## V_Si near the Si<sub>4</sub>O<sub>5</sub>N<sub>2</sub>/Si(001) interface, 3.4 Å into the Si from interface 1, at a site bonded to 4 Si
HSE results
remark: one site in one model; one charge is only metastable; a nearby site is lower; a lower state of another sort isn't counted; this method missed its lab check
(+2/+1) charge transition level above the Si VBM: -0.14 eV
trap level depth E<sub>c</sub> − E<sub>t</sub> for the +2/+1 transition, relative to E<sub>c</sub> of silicon: 1.27 eV
+2/+1 trap level above the valence band edge of amorphous Si<sub>4</sub>O<sub>5</sub>N<sub>2</sub>: 2.36 eV
trap level (+2/+1) below E<sub>C</sub> of a-Si<sub>4</sub>O<sub>5</sub>N<sub>2</sub>: 3.64 eV

## GaAs(110) with all Ga on-top sites singly occupied by OH and all As on-top sites by H, band of the rock of CH3 bonded to Si (the highest in wavenumber of 3 such; 3 modes per cell) at the reacting site after the step O-H* + SiMe3(NMe2) → O-SiMe3* + HNMe2, 1.4 nm² per periodic cell
GGA-PBEsol results
remark: not checked against measurements; the product may have lower forms
integrated IR absorption intensity per cell, polarised along the surface normal: 9.1 km/mol

## amorphous In-Ga-Zn-O (In:Ga:Zn = 1:1:2), hydroxyl's H at interstitial H (charge +1)
r²SCAN results
remark: such values missed their lab check, which had only other elements; a learned potential made the glass; some sites include a lasting rearrangement of the glass
mean magnitude of the ²H quadrupolar coupling constant C_Q over 34 sites: 0.237 MHz
minimum magnitude of the ²H quadrupolar coupling constant C_Q over 34 sites: 0.148 MHz
²H nuclear quadrupole coupling constant C_Q (absolute value, maximum over 34 sites): 0.307 MHz
1σ width of the distribution of ²H quadrupolar coupling (C_Q) magnitudes over 34 sites: 0.048 MHz
²H C_Q magnitude (mean of the 7 sites on O bonded to 2 In and 1 Zn): 0.248 MHz

## Ga dangling bond (backed by three N) with Ge in place of the Ga near the interface of HfO2 on GaN(0001), HfO<sub>2</sub>/GaN interface 1, gallium-polar (0001) orientation of the GaN, 0.7 Å into the GaN
TASK results
remark: one site in one model; the same calculation in HSE06 missed its lab check
defect transition level (+2/+1) above E<sub>V</sub> of GaN: 0.71 eV
defect transition level (+1/0) above E<sub>V</sub> of GaN: 1.19 eV

## bond scission in Ir(CH<sub>2</sub>CHCH<sub>2</sub>)(CO)<sub>3</sub>* to give Ir(CH<sub>2</sub>CHCH<sub>2</sub>)(CO)<sub>2</sub>* and CO* on Ir(111) with a pre-existing CH<sub>2</sub>CHCH<sub>2</sub> adlayer of density 3.1 nm⁻², slab cell with a surface area of 1.61 nm²
harmonic transition-state theory on optB88-vdW//rev-vdW-DF2 results
remark: the same calculation in rev-vdW-DF2 missed its lab check on clean surfaces' barriers; may be too fast, as any rise to the separated fragments isn't counted
log10 of the probability of reaction per impinging gas molecule at 300 °C, provided the layer does not block it: 0.0

## bare RuAl (110) substrate, C atom (bonded to H and 2 C, and to Ru of the surface; one of 3 alike) of intact adsorbed pyridine, surface coverage 1.00 nm⁻²
r2SCAN ΔSCF on r2SCAN+rVV10 geometries results
remark: not checked against measurements
core-level C 1s binding-energy shift (relative to C bonded to H and 2 C in gaseous pyridine, a mean over 3 such atoms, after adding the adsorbate-free surface's work function): -1.91 eV
initial-state part of the C 1s shift (relative to C bonded to H and 2 C in gaseous pyridine, a mean over 3 such atoms, after adding the adsorbate-free surface's work function): 1.05 eV
final-state (screening) part of the C 1s shift (relative to C bonded to H and 2 C in gaseous pyridine, a mean over 3 such atoms, after adding the adsorbate-free surface's work function): -2.96 eV

## H interstitial near the Al<sub>2</sub>O<sub>3</sub>/In<sub>0.5</sub>Ga<sub>0.5</sub>As(110) interface, 0.3 Å into the amorphous Al2O3 from interface 2, the lower (110) face of In0.5Ga0.5As against Al2O3, bonded to 1 As at charge +1, bonded to 1 As at charge -1
HISS results
remark: one site in one model; includes a wider rearrangement of the stack; the same calculation in HSE06 missed its lab check
effective electron correlation energy, U_eff, of the defect in charge state 0: 0.36 eV

## otherwise H-terminated 3C-SiC(001)-(2×1) surface, reaction SiH3Cl(g) → SiH3* + Cl* (dissociative adsorption) at the two atoms of one dimer (bare Si and bare Si), in-plane supercell area 1.52 nm²
r2SCAN+rVV10 results
remark: not checked against measurements
E<sub>ads</sub> of the unreacted molecule (negative = bound): -0.60 eV
E(product) − E(separated reactants): -3.10 eV

## outdiffusion of oxygen at the PtSi(011) surface with Si termination, a, b, c labelled so that b < a < c, 1.3 O atoms per square nanometre, from the lowest-energy site no deeper than 2.37 Å to the lowest-energy site on the surface
BEEF-vdW on rescaled rev-vdW-DF2 geometries results
remark: not checked against measurements; metastable, as a structure with a displaced host atom lies lower; the saddle leads to a state with a displaced host atom
overall energy barrier without zero-point correction: 1.08 eV

## Si<sub>0.5</sub>Ge<sub>0.5</sub>(100)-(2×1):Cl with one Cl per dimer atom, Cl atom (in CH3AlCl; bonded to Al) of reacted AlMe2Cl (split into CH3AlCl2 (with Cl from the slab, on Cl) and CH3 (on Si)), surface coverage 0.82 nm⁻²
HSE06 ΔSCF on r2SCAN+rVV10 geometries results
remark: not checked against measurements; one random arrangement of the alloy; other products may be lower
Cl 2p3/2 core-electron binding-energy shift relative to molecular dimethylaluminium chloride in the gas phase, Cl bound to Al: -1.11 eV

## amorphous SiBCN network in which 8% of the atoms are hydrogen (simulation cell Si<sub>28</sub>B<sub>24</sub>N<sub>54</sub>C<sub>8</sub>H<sub>10</sub>), reaction Si-C + CH3OH → Si-OCH3 + H-C of one molecule with one Si-C bond, scission of a representative 1.81 Å bond, with 2 N and 2 C around the attacked silicon and 2 B and 2 Si around the leaving carbon, whose other bonds lie 81°, 104° and 132° from it
r2SCAN+rVV10 results
remark: the glass is a bond-switching model; other bonds change too; this glass's gap and easiest reactions may be those of defects; rough, as the saddle's unstable mode wasn't resolved; the attacked bond doesn't fully break
zero-point energy (ZPE) contribution to the transition state energy, referenced to the isolated molecule and the empty glass: -0.03 eV

## ZrSiO<sub>4</sub> (I4<sub>1</sub>/amd), nitrogen-on-oxygen substitution, total magnetic moment 1 μB for q = 0 and 0 μB for q = -1
HISS results
remark: such values missed their lab check
PL band width W(0 K) for electron capture by the 0 state: 0.63 eV
free-to-bound emission linewidth at 0 K (hole capture in charge state -1): 0.66 eV